[r2SCAN] SiGeC2 (P-4m2, #115), nitrogen incorporated on the carbon sublattice (N_C) (next to 4 Si), 1 in 16 (remark: doubtful): total spin magnetic moment of the cell = 0.109 μ_B, maximum site-projected spin moment = 0.004 μ_B
[PBE] MgInGaO4 (Imma): ρ = 5.380 g cm⁻³, average distance from each atom to its closest neighbor = 2.044 Å, a-axis lattice constant = 6.134 Å, unit-cell parameter b = 6.268 Å, lattice parameter c = 8.762 Å, Ga–neighbour distance averaged over the 6 closest atoms = 2.061 Å
[PET-OMat-S (machine-learned potential)] SiSn (100) (Imm2, #44), 6.3 Å film, hydrogen-capped: excess energy per unit surface area vs. the bulk and free H2 molecules = 0.144 J m⁻²
[PBE] Sc3AlInN5 (Cm), neutral Sc vacancy (site 3 of 3), 30-atom cell: mean radial displacement of the defect's first coordination shell (positive outward) = 0.150 Å, largest host-atom relaxation distance = 0.200 Å